zirconium titanium nickel antimonide (Zr$_2$TiNi$_4$Sb$_4$) (space group I-42m, no. 121), free holes | r²SCAN+SOC (remark: The undoped crystal's own electrons and holes change the coefficient by 10 μV/K or more up to 10¹⁸ per cm³ at 600 K and up to 10¹⁹ at 900 K, and the second set's often at heavier doping and lower temperature too. Those values, of which some even have their sign reversed, hang on the gap, and on giving electrons and holes the same relaxation time. HSE06 gives these bands a gap of 0.69 eV) | Seebeck coefficient at 300 K and a carrier concentration of 1e+18 cm⁻³ 550 μV K⁻¹ | Seebeck coefficient at 300 K and a carrier concentration of 1e+19 cm⁻³ 352 μV K⁻¹ | Seebeck coefficient at 300 K and a carrier concentration of 1e+20 cm⁻³ 157 μV K⁻¹ | Seebeck coefficient at 300 K and a carrier concentration of 1e+21 cm⁻³ 67 μV K⁻¹
Dy2O3 (space group Ia-3), electrons | hybrid DFT (HSE06) | Seebeck coefficient at 300 K and a carrier concentration of 1e+18 cm⁻³ -397 μV K⁻¹ | Seebeck coefficient at 300 K and a carrier concentration of 1e+19 cm⁻³ -207 μV K⁻¹ | Seebeck coefficient at 300 K and a carrier concentration of 1e+20 cm⁻³ -66 μV K⁻¹
Zn$_4$SeS$_3$ (space group P-43m, no. 215), electron carriers | r²SCAN+SOC | Seebeck coefficient at 300 K and a carrier concentration of 1e+18 cm⁻³ -279 μV K⁻¹ | Seebeck coefficient at 300 K and a carrier concentration of 1e+19 cm⁻³ -111 μV K⁻¹ | Seebeck coefficient at 300 K and a carrier concentration of 1e+20 cm⁻³ -29 μV K⁻¹
Zn3BeS4 (space group R3m), holes | r²SCAN+SOC | Seebeck coefficient at 300 K and a carrier concentration of 1e+18 cm⁻³ 544 μV K⁻¹ | Seebeck coefficient at 300 K and a carrier concentration of 1e+19 cm⁻³ 349 μV K⁻¹ | Seebeck coefficient at 300 K and a carrier concentration of 1e+20 cm⁻³ 168 μV K⁻¹ | Seebeck coefficient at 300 K and a carrier concentration of 1e+21 cm⁻³ 48 μV K⁻¹
vanadium molybdenum oxide (V$_2$MoO$_8$) (space group Cmm2, no. 35), electron carriers | r²SCAN+SOC (remark: The undoped crystal's own electrons and holes change the coefficient by 10 μV/K or more up to 10¹⁸ per cm³ at 900 K, and the second set's often at heavier doping and lower temperature too. Those values hang on the gap, and on giving electrons and holes the same relaxation time. r2SCAN usually makes a gap too narrow. HSE06 gives these bands a gap of 2.12 eV) | Seebeck coefficient at 300 K and a carrier concentration of 1e+18 cm⁻³ -566 μV K⁻¹ | Seebeck coefficient at 300 K and a carrier concentration of 1e+19 cm⁻³ -369 μV K⁻¹ | Seebeck coefficient at 300 K and a carrier concentration of 1e+20 cm⁻³ -189 μV K⁻¹ | Seebeck coefficient at 300 K and a carrier concentration of 1e+21 cm⁻³ -73 μV K⁻¹
Sm3AuO6 (space group P-1), electrons | hybrid DFT (HSE06) | Seebeck coefficient at 300 K and a carrier concentration of 1e+18 cm⁻³ -633 μV K⁻¹ | Seebeck coefficient at 300 K and a carrier concentration of 1e+19 cm⁻³ -435 μV K⁻¹ | Seebeck coefficient at 300 K and a carrier concentration of 1e+20 cm⁻³ -237 μV K⁻¹ | Seebeck coefficient at 300 K and a carrier concentration of 1e+21 cm⁻³ -58 μV K⁻¹
gamma-CdO$_2$H$_2$, free holes | r²SCAN+SOC | Seebeck coefficient at 300 K and a carrier concentration of 1e+18 cm⁻³ 772 μV K⁻¹ | Seebeck coefficient at 300 K and a carrier concentration of 1e+19 cm⁻³ 574 μV K⁻¹ | Seebeck coefficient at 300 K and a carrier concentration of 1e+20 cm⁻³ 378 μV K⁻¹ | Seebeck coefficient at 300 K and a carrier concentration of 1e+21 cm⁻³ 195 μV K⁻¹
PdPS (space group Pbcn, no. 60), free holes | HSE06+SOC | Seebeck coefficient at 300 K and a carrier concentration of 1e+18 cm⁻³ 733 μV K⁻¹ | Seebeck coefficient at 300 K and a carrier concentration of 1e+19 cm⁻³ 534 μV K⁻¹ | Seebeck coefficient at 300 K and a carrier concentration of 1e+20 cm⁻³ 336 μV K⁻¹ | Seebeck coefficient at 300 K and a carrier concentration of 1e+21 cm⁻³ 137 μV K⁻¹